formula & symmetry & functional & result \\
\hline
CmOAt & P4/nmm & r²SCAN+rVV10 shifted to the HSE06 gap & direct absorption edge (α = 1 μm⁻¹) 3.66 eV; theoretical absorption onset relative to the band gap 0.16 eV; direct absorption edge (α = 10 μm⁻¹) 3.98 eV; direct contribution to the absorption coefficient at 589 nm 0.00 per μm; η$_{max}$ of an ideal 0.5 μm thick solar cell (direct transitions only) 0.7 % \\
BaGa$_2$SnS$_6$ & C2/c & r²SCAN+SOC & valence-band spin splitting 0.00 meV; VB spin-splitting coefficient α 0.00 eV Å; spin-splitting energy ΔE (CB) 0.00 meV; spin-splitting coefficient α for conduction electrons 0.00 eV Å \\